Calculated properties

monoclinic HfO₂ (1̄11) surface after fluorination (18.3 × 10¹⁴ F atoms/cm²), surface Hf atom (bonded to 4 F and 4 O; 2.2 Å below the adsorbate-free surface's top heavy atom) beside intact adsorbed MeSH, surface coverage 0.76 nm⁻² by HSE06 ΔSCF on r2SCAN+rVV10 geometries (remark: its lab check passed, but had no case like this; the surface is metastable, as it has a lower form; a bond of the surface opens; less sure for a transition metal in a compound) → binding energy offset of the hafnium 4f7/2 photoemission peak from the substrate's own peak 1.00 eV
t-phase (P42/nmc) HfO₂ with Y and Ti dopants on 12.5% and 6.25% of the cation sites and compensating vacancies on 3.12% of the O sublattice, 0 GPa, Hf₂₆Y₄Ti₂O₆₂ quasirandom supercell, single configuration by DFT (r2SCAN) (remark: the same calculation in r2SCAN+rVV10 missed its lab check; the polar phase is strongly distorted; the tetragonal cell is distorted, and is tetragonal only on average) → relative energy with respect to the ferroelectric Pca2_1 phase -15.4 meV per formula unit
beta-gallium(III) oxide (space group C2/m, monoclinic), zinc–iron complex (Zn_Ga–Fe_Ga), charge +2, spin 3, on the Ga site with 4 O at a mean 1.84 Å and the Ga site with 6 O at a mean 2.00 Å, about C1 symmetry, nucleus: O with 3 Ga at 1.87 to 2.04 Å, 5.77 Å from the atom with the most spin by PBEsol on HSE06 geometries (remark: the ground state is unsure; not a gapped ground state in this method) → ¹⁷O isotropic hyperfine coupling constant -7.30 MHz, electron–nuclear dipolar coupling constant T for ¹⁷O (A∥ = A_iso + 2T) -8.10 MHz, ∫(ρ↑ − ρ↓) dV over the atom's Voronoi cell 0.305 electrons
pristine β-Si₃N₄(0001), C atom (bonded to O and Mo; C-O 1.13 Å, C-Mo 2.14 Å) of intact adsorbed Mo(CO)6, surface coverage 0.67 nm⁻² by r2SCAN on r2SCAN+rVV10 geometries (remark: the surface is metastable, as it has a lower form; at best metastable, as a reacted form is lower; less sure, as electrons probably drifted into a level that the hole pulls down) → QTAIM charge of C in the presence of the core hole, including the hole's charge 0.53 e, Bader electrons gained by the adsorbate upon core-hole creation (overestimates the charge transfer) 0.42